Calculated properties

[DFT (r2SCAN)] triclinic ordered CuIn0.5Al0.5Se0.5S1.5 (P1): mass density = 4.50 g cm⁻³, signed distance to the hull of all other phases (positive above) = 26 meV per atom, atomisation energy per atom = 3.90 eV/atom
[DFT (r2SCAN)] PaIrSn (F-43m): shear modulus μ = 53 GPa, E = 142 GPa
[DFT (r2SCAN)] (01-15) rhombohedral O12Si3Te2 surface (R-3) (remark: may be polar): E_surf = 1.4 J/m^2
[DFT (r2SCAN)] (0001) trigonal CuPSZr surface (P3m1) (remark: may be polar): E_surf = 0.6 J/m^2
[evGW0 from r²SCAN] rhombohedral Mg2N2Zn (R-3m): lowest direct quasiparticle bandgap at the evGW₀ level = 3.57 eV
[r²SCAN+rVV10] (100) monoclinic thionyl fluoride surface (P21/c): E_surf = 0.1 J/m^2
[PBE0] rhombohedral F15Hf2LuZn2 (R3c): ion-clamped dielectric constant = 1.98, frequency of the lowest Γ-point optical mode = 33 cm^-1, top of the phonon spectrum at Γ with the LO–TO correction applied = 658 cm^-1
[r²SCAN+U] orthorhombic CsNiO2 (Cmce): max. atomic moment = 1.79 μ_B, net magnetization = 0.00 T, energy of the lowest non-ferromagnetic order relative to the ferromagnetic state = -53.3 meV per magnetic atom
[DFT (r2SCAN)] tetragonal CoFe4Ni (P4/mmm): max. atomic moment = 3.00 μ_B, net magnetization = 2.37 T, unsigned degree of spin polarisation at EF = 68 %, energy of the lowest non-ferromagnetic order relative to the ferromagnetic state = 32 meV per magnetic atom
[DFT (r2SCAN)] tetragonal CdHgZn (I4mm): formation energy from the elements = 0.1 eV/atom
[DFT (r2SCAN)] rhombohedral CrGaO3 (R3c): net magnetic moment μ = 0.6 Bohr magnetons per atom
[DFT-PBEsol] trigonal BaP4Th5 (P-3m1): cell volume per atom = 29 A^3/atom
[r²SCAN+U] monoclinic In2MnNiO6 (P21/c): shear modulus μ = 87 GPa, E = 227 GPa
[r²SCAN+rVV10] rhombohedral CaCdO2 (R-3m): cell volume per atom = 13 A^3/atom
[r²SCAN with the gap of HSE06, with independent particles] cubic Fe3O6Sc (Ia-3), gap: HSE06, wavelength: 193, period: 100, width: 30, height: 150: refractive index n of the film at 193 nm = 2.28, k (film, λ = 193 nm) = 1.08
[Boltzmann equation in the hybrid HSE06] wolframite-type magnesium tungsten oxide (P2/c): HSE06 BTE fraction of phonon thermal conductivity arising from intermode tunneling at room temperature = 5.49 %, κL,max/κL,min at room temperature (HSE06, BTE) = 2.02, min. principal κL (300 K, BTE, HSE06) = 4.45 W/m·K, avg. phonon linewidth/frequency (300 K, BTE, HSE06) = 1.75 %, average lattice thermal conductivity at room temperature (HSE06) = 6.5 W/m·K
[DFT-PBEsol] CrTaN2 (P63/mmc), (10-14) surface: E_surf = 2.7 J/m^2
[DFT-PBEsol] tetragonal Ba2Pd (I41/amd): cell volume per atom = 43 A^3/atom
[r²SCAN+rVV10] orthorhombic K2Mg3Te4 (C222): shear modulus μ = 8 GPa, E = 21 GPa
[r²SCAN+rVV10] cubic Be2Cu (Fd-3m): cell volume per atom = 9 A^3/atom
[Boltzmann equation in r²SCAN+rVV10] tetragonal zinc tin nitride (P-4m2), temperature: 300: direction-averaged lattice thermal conductivity κL at room temperature from dispersion-corrected r2SCAN = 66.2 W/m·K, lattice thermal conductivity along the least conductive direction at room temperature (BTE, r2SCAN) = 57.46 W/m·K, ratio of maximum to minimum directional lattice thermal conductivity at room temperature from the Boltzmann transport equation with the r2SCAN functional = 1.23, average phonon broadening relative to mode frequency at room temperature from the BTE with the r2SCAN functional = 0.34 %, fraction of the phonon thermal conductivity carried by interband tunneling at room temperature (r2SCAN BTE) = 0.12 %
[DFT (r2SCAN)] (111) tetragonal Ag11Au4Li surface (I4/mmm): E_surf = 0.9 J/m^2
[DFT (r2SCAN)] trigonal manganese(II) hexacyanoruthenate(II) (P-31m): shear modulus μ = 29 GPa, E = 77 GPa
[DFT (r2SCAN)] tetragonal AlGeRe (I4mm): shear modulus μ = 164 GPa, E = 390 GPa